Computed values

hybrid DFT (HSE06) predicts that carbon substituting for silicon with added fluorine close to the interface of SiO₂ with the (0001) and (000-1) faces of 4H-SiC (4H-SiC(0001) Si-face/SiO₂, interface no. 1, 3.2 Å on the semiconductor side) (remark: one site in one model; includes a wider rearrangement of the stack; not checked against measurements) has a binding energy (positive if bound) relative to a free F atom (Fermi level at the VBM of 4H-SiC) of 3.42 eV.